First-principles data

MgCrS₂ [#15] by r2SCAN => maximum local magnetic moment 3.43 μB, volume magnetization μ0M 0.00 T, energy by which FM order is favored over the best competing order -36 meV per magnetic atom
CoTi₂WN₅ [#8] by HSE06 (remark: the magnetic order is undecided) => maximum local magnetic moment 1.03 μB, volume magnetization μ0M 0.00 T, energy by which FM order is favored over the best competing order -4 meV per magnetic atom
NbVSe6 [P21/m] by r2SCAN+D4 => maximum local magnetic moment 0.93 μB, volume magnetization μ0M 0.00 T, absolute DOS spin polarization at EF 0.00 %, energy by which FM order is favored over the best competing order -37 meV per magnetic atom
BaNi₃Ir₂O₁₂ [#147] by r2SCAN => maximum local magnetic moment 1.28 μB, volume magnetization μ0M 0.00 T, energy by which FM order is favored over the best competing order -96 meV per magnetic atom
MnFe₃O₂(PO₄)₂ [#2] by r2SCAN+U => maximum local magnetic moment 4.22 μB, volume magnetization μ0M 0.06 T, energy by which FM order is favored over the best competing order -75.2 meV per magnetic atom
Ni3Pd13Te2 [P321] by r2SCAN (remark: the magnetic order is undecided) => maximum local magnetic moment 1.14 μB, volume magnetization μ0M 0.18 T, absolute DOS spin polarization at EF 26 %, energy by which FM order is favored over the best competing order 0.0 meV per magnetic atom
Ba2NiAlN3 [Pca21] by r2SCAN => maximum local magnetic moment 1.04 μB, volume magnetization μ0M 0.00 T, energy by which FM order is favored over the best competing order -38 meV per magnetic atom
Sr₂La₃Cr₂Ti₂N₁₀ [#139] by r2SCAN (remark: the magnetic order is undecided) => maximum local magnetic moment 1.21 μB, volume magnetization μ0M 0.00 T, absolute DOS spin polarization at EF 0.00 %, energy by which FM order is favored over the best competing order -3 meV per magnetic atom